orthorhombic Co5Y4 (Amm2) | PBE | density 6.34 g/cc | E_hull (compound itself excluded from the hull) 19 meV/atom | E_coh per atom 4.83 eV atom⁻¹ | density of states at the Fermi level 0.90 per eV per atom